Calculations on the gas-phase dissociation Mo(EtCp)H2⁺ (rearranged) → MoH2 + EtCp⁺ with ωB97M-V//ωB97X-D3(BJ) (remark: not checked against measurements; a ground state's spin is unsure) yield a dissociation energy at 0 K of 5.04 eV.
With ωB97M-V//ωB97X-D3(BJ), we obtain for the gas-phase dissociation CF3CH=CF2⁻ → CF2=CH⁻ + CF3 (parent molecule: 1,1,3,3,3-pentafluoropropene) (remark: not checked against measurements) a dissociation energy at 0 K of 2.92 eV.
Calculations on the gas-phase dissociation ZrCp(NH2)2⁺ → Zr(NH2)2 + Cp⁺ with ωB97M-V//ωB97X-D3(BJ) (remark: not checked against measurements; a ground state's spin is unsure; spin-contaminated) yield a dissociation energy at 0 K of 7.32 eV.
Calculations on the gas-phase dissociation SnMe2(OH)⁻ → SnMe(OH)⁻ + CH3 with ωB97M-V//ωB97X-D3(BJ) (remark: not checked against measurements) yield a dissociation energy at 0 K of 2.55 eV.